Calculated properties

AlWO4 [C2/m] / DFT-r2SCAN / bulk modulus B: 266 GPa
Pd7Te3 [C2/m] / DFT-r2SCAN / bulk modulus B: 108 GPa
Na3Ga2(PO4)3 [Ia-3d] / DFT-r2SCAN / bulk modulus B: 133 GPa
PtRuSbTe3 [P2_1] / r2SCAN+rVV10 / bulk modulus B: 114 GPa
Ba5Ir4As4Br2F4 [I4/mmm] / r2SCAN+rVV10 / bulk modulus B: 67 GPa
ordered In2Se2.5S0.5 [I-4m2] / r2SCAN+rVV10 / bulk modulus B: 50 GPa
ordered In0.5Ga0.5As0.5P0.5 [R3m] / DFT-r2SCAN / bulk modulus B: 70 GPa
MgSc6C2O6 [Fmmm] / DFT-r2SCAN / bulk modulus B: 161 GPa
Cr2P [P21/m] / DFT-r2SCAN / bulk modulus B: 57 GPa
Ta2Te [P4/nmm] / DFT-PBEsol / bulk modulus B: 66 GPa
Ir6Pt2B8I [C2/m] / DFT-r2SCAN / bulk modulus B: 47 GPa
LaOI (lanthanum oxide iodide) [P4/nmm] / DFT-r2SCAN / bulk modulus B: 23 GPa
ZnIr2S4 [Pnma] / DFT-r2SCAN / bulk modulus B: 139 GPa
LiTaTe2 [P63/mmc] / r2SCAN+rVV10 / bulk modulus B: 58 GPa
Ba5Ta2O10 [C2] / DFT-r2SCAN / bulk modulus B: 89 GPa
BeAl2O4 [Imma] / DFT-r2SCAN / bulk modulus B: 224 GPa; vs expt.: BeAl2O4 (olivine, Pnma): bulk modulus 242 GPa (single crystal, 300 K, isothermal, K' fixed at 4, natural sample, high-pressure X-ray diffraction)
Lu3Sc2Ga3O12 garnet / DFT-r2SCAN / bulk modulus B: 170 GPa
LiZn3InS5 [C2] / r2SCAN+rVV10 / bulk modulus B: 63 GPa
Na2CuSbTe3 [P2_13] / r2SCAN+rVV10 / bulk modulus B: 25 GPa
Mg2As2O7 (magnesium diarsenate) [P2_1/c] / DFT-r2SCAN / bulk modulus B: 97 GPa
CaYMgNbO6 [P2_1] / DFT-r2SCAN / bulk modulus B: 159 GPa
Mn3Zn2N [P4_132] / DFT-r2SCAN / bulk modulus B: 99 GPa
Cs8BaTi2O9 [P-1] / DFT-r2SCAN / bulk modulus B: 27 GPa
ordered Mg0.5Zn0.5Se [P-4m2] / DFT-r2SCAN / bulk modulus B: 57 GPa